Computed values

Calculations on a thin (11-20)-oriented layer of aluminum diboride (~8 Å thick, outermost Al replaced by Zr) with HSE06 hybrid DFT yield an electronic density of states near the Fermi level (within about 0.2 eV) of 0.220 states/eV per atom. With MS0, we obtain for strontium yttrium telluride (Sr4YTe5) (space group I4/m, no. 87) an electronic density of states near the Fermi level (within about 0.2 eV) of 0.296 states/eV per atom. Calculations on an intermetallic YHfIr2(1 1 0) slab (space group P4/mmm, no. 123) (thickness t = 4.5 Å) with vdW-DF2 yield an electronic density of states near the Fermi level (within about 0.2 eV) of 0.560 states/eV per atom. With vdW-DF-cx, we obtain for an intermetallic Nb2Cu(0 0 1) slab (space group P4/nmm, no. 129) (thickness t = 9.0 Å) an electronic density of states near the Fermi level (within about 0.2 eV) of 1.095 states/eV per atom. Calculations on the (11-20) surface of yttrium scandium selenide (YScSe2) (space group P-3m1, no. 164) (thickness t = 9.5 Å) with HISS yield an electronic density of states near the Fermi level (within about 0.2 eV) of 0.530 states/eV per atom. Calculations on an intermetallic Pd3AgCu2(10-10) slab (space group P-3m1, no. 164) (thickness t = 9.4 Å) with DFT (PBEsol) yield an electronic density of states near the Fermi level (within about 0.2 eV) of 0.616 states/eV per atom. Calculations on a thin (100)-oriented layer of intermetallic VPd2 (≈12-Å-thick layer) with r2SCAN meta-GGA yield an electronic density of states near the Fermi level (within about 0.2 eV) of 0.903 states/eV per atom. With DFT (PBEsol), we obtain for the (100) surface of LaBi2Sb2 (space group Cmcm) (4.5 Å film) an electronic density of states near the Fermi level (within about 0.2 eV) of 0.338 states/eV per atom. Calculations on an intermetallic Pt8Sn(0 0 1) slab (space group I4/mmm, no. 139) (thickness t = 4.0 Å) with DFT (PBEsol) yield an electronic density of states near the Fermi level (within about 0.2 eV) of 1.182 states/eV per atom. With HSE06 hybrid DFT, we obtain for the (0 1 0) surface of vanadium nickel germanide (VNiGe) (space group P21/m, no. 11) (thickness t = 12.1 Å) an electronic density of states near the Fermi level (within about 0.2 eV) of 0.495 states/eV per atom. Calculations on intermetallic CsK2Au2 (space group Cmc21, no. 36) with r2SCAN+SOC yield an electronic density of states near the Fermi level (within about 0.2 eV) of 0.514 states/eV per atom. Calculations on an intermetallic IrCo2Ni(11-20) slab (space group P-6m2, no. 187) (thickness t = 3.9 Å) with r2SCAN meta-GGA yield an electronic density of states near the Fermi level (within about 0.2 eV) of 0.763 states/eV per atom, an electron spin polarization in an energy window around EF of -55.93 % and a largest single-site spin moment (m_max) of 2.218 μ_B.